We ran rev-vdW-DF2 on the reaction CHC(C)NH2* → CHC(C)NH* + H* on Co/Si-terminated CoSi2(110) and found that its N–H distance in the transition state, breaking bond is 1.40 angstrom, its rigid-slab imaginary frequency at the first-order saddle point, given as a positive number is 1111 cm-1, its net charge on the adsorbate at the saddle point (Bader partitioning) is -2.62 e and its ZPE correction to the forward barrier is -0.16 eV.

When bond scission N2H4* → NH2NH* + H* on Mo(110) bearing 1.1 coadsorbed toluene per nm² (1.75 nm² cell) is calculated with rev-vdW-DF2, the N–H distance in the transition state, breaking bond is 1.30 angstrom, the rigid-slab imaginary frequency at the first-order saddle point, given as a positive number is 1206 cm-1, the net charge on the adsorbate at the saddle point (Bader partitioning) is -0.34 e and the ZPE correction to the forward barrier is -0.17 eV.

When cleavage of hydrogen from surface-bound CH2CH(CH2)NH2, with CH2CH(CH2)NH and H both staying adsorbed, on NiAl(100) terminated by aluminum is calculated with rev-vdW-DF2, the N–H distance in the transition state, breaking bond is 1.57 angstrom, the rigid-slab imaginary frequency at the first-order saddle point, given as a positive number is 1181 cm-1, the net charge on the adsorbate at the saddle point (Bader partitioning) is -2.28 e and the ZPE correction to the forward barrier is -0.23 eV.

When the reaction NH* + O* → OH* + N* on Si-terminated HfSi(210) (axes b < c < a) is calculated with rev-vdW-DF2, the N–H distance in the transition state, breaking bond is 1.48 angstrom, the dTS(H-O), forming bond is 1.15 angstrom, the rigid-slab imaginary frequency at the first-order saddle point, given as a positive number is 1056 cm-1, the net charge on the adsorbate at the saddle point (Bader partitioning) is -2.66 e and the ZPE correction to the forward barrier is -0.12 eV.

We ran rev-vdW-DF2 on cleavage of hydrogen from surface-bound CH2NH, with CH2N and H both staying adsorbed, on Ni2Al3(10-11) terminated by aluminum (remark: the surface itself rearranges) and found that its N–H distance in the transition state, breaking bond is 1.47 angstrom, its rigid-slab imaginary frequency at the first-order saddle point, given as a positive number is 1344 cm-1, its net charge on the adsorbate at the saddle point (Bader partitioning) is -2.23 e and its ZPE correction to the forward barrier is -0.20 eV.

When the reaction N2H4* + I* → NH2NH* + HI* on Mo/N-terminated β-Mo2N(001) is calculated with rev-vdW-DF2, the N–H distance in the transition state, breaking bond is 2.57 angstrom, the dTS(H-I), forming bond is 1.68 angstrom, the rigid-slab imaginary frequency at the first-order saddle point, given as a positive number is 74 cm-1, the net charge on the adsorbate at the saddle point (Bader partitioning) is -0.46 e and the ZPE correction to the forward barrier is -0.20 eV.

We ran rev-vdW-DF2 on the reaction N2H4* → NH2NH* + H* on Ir(111) precovered with 1.9 (Cp) per nm² (1.61 nm² cell) (remark: the layer has a lower arrangement that the search missed) and found that its N–H distance in the transition state, breaking bond is 1.42 angstrom, its rigid-slab imaginary frequency at the first-order saddle point, given as a positive number is 1122 cm-1, its net charge on the adsorbate at the saddle point (Bader partitioning) is 0.01 e and its ZPE correction to the forward barrier is -0.19 eV.

When the surface reaction NH3* + F* → NH2* + HF* on the Si-terminated Mo5Si3(110) surface is calculated with rev-vdW-DF2, the N–H distance in the transition state, breaking bond is 1.41 angstrom, the dTS(H-F), forming bond is 1.12 angstrom, the rigid-slab imaginary frequency at the first-order saddle point, given as a positive number is 552 cm-1, the net charge on the adsorbate at the saddle point (Bader partitioning) is -0.63 e and the ZPE correction to the forward barrier is -0.14 eV.

When NH3* → NH2* + H* on Ru(10-15) precovered with 1.2 dmbd nm⁻² (1.69 nm² cell, dmbd: 2,3-dimethylbutadiene) is calculated with rev-vdW-DF2, the N–H distance in the transition state, breaking bond is 1.42 angstrom, the rigid-slab imaginary frequency at the first-order saddle point, given as a positive number is 1161 cm-1, the net charge on the adsorbate at the saddle point (Bader partitioning) is -0.16 e and the ZPE correction to the forward barrier is -0.16 eV.